When copper on the silicon sublattice at the Si-core 90° Shockley partial dislocation in SiC (silicon carbide) (F-43m) (Burgers vector 1/6⟨112⟩, line along ⟨110⟩, glide plane (111), core structure: glide set, with the double-period reconstruction, one defect per 12.3 Å of line) is calculated with r2SCAN, the distance between Cu and its closest neighboring atom at the core, charge 0 is 1.91 Å, the Loewdin partial charge of the copper atom at the dislocation core, for overall defect charge 0 is 0.97 e, the Hirshfeld-projected atomic moment of copper at the dislocation core for defect charge 0 is 0.27 μB, the core-centre distance of the minimum-energy site, charge 0 is 0.7 Å and the excess Voronoi volume, in the undecorated dislocation core, of the lowest-energy site for defect charge 0 is 11.7 %.